Simulation summary

## Ag2HgGeTe3S (space group Cm)
HSE06 with spin–orbit coupling results
Seebeck coefficient α (undoped, direction of maximum σ, T = 300 K): -290 μV K⁻¹
Seebeck coefficient α (undoped, direction of maximum σ, T = 600 K): -245 μV K⁻¹
Seebeck coefficient α (undoped, direction of maximum σ, T = 900 K): -220 μV K⁻¹
intrinsic Seebeck coefficient along the second most conductive axis at 300 K: -341 μV K⁻¹
intrinsic Seebeck coefficient along the second most conductive axis at 600 K: -267 μV K⁻¹
intrinsic Seebeck coefficient along the second most conductive axis at 900 K: -250 μV K⁻¹

## HgCdOSe (space group Pca2<sub>1</sub>, No. 29)
r2SCAN with spin–orbit coupling results
remark: The undoped crystal's own electrons and holes change the coefficient by 10 μV/K or more up to 10²⁰ per cm³ at 300 K, up to 10²¹ at 600 K and up to 10²¹ at 900 K, and the second set's often at heavier doping and lower temperature too. Those values, of which some even have their sign reversed, hang on the overlap, and on giving electrons and holes the same relaxation time. r2SCAN can close a real gap. HSE06 gives these bands a gap of 0.16 eV
300 K thermoelectric power (TEP) without doping: -37 μV K⁻¹
600 K thermoelectric power (TEP) without doping: -49 μV K⁻¹
900 K thermoelectric power (TEP) without doping: -58 μV K⁻¹

## Ag3Sn2Si3P6 (space group I-43m)
r2SCAN with spin–orbit coupling results
remark: The undoped crystal's own electrons and holes change the coefficient by 10 μV/K or more up to 10¹⁸ per cm³ at 300 K, up to 10¹⁹ at 600 K and up to 10²⁰ at 900 K, and the second set's often at heavier doping and lower temperature too. Those values, of which some even have their sign reversed, hang on the gap, and on giving electrons and holes the same relaxation time. r2SCAN usually makes a gap too narrow. HSE06 gives these bands a gap of 0.49 eV
300 K thermoelectric power (TEP) without doping: -185 μV K⁻¹
600 K thermoelectric power (TEP) without doping: -42 μV K⁻¹
900 K thermoelectric power (TEP) without doping: -8 μV K⁻¹

## Se<sub>2</sub>S (space group C2, No. 5)
r2SCAN with spin–orbit coupling results
900 K thermoelectric power (TEP) without doping: 116 μV K⁻¹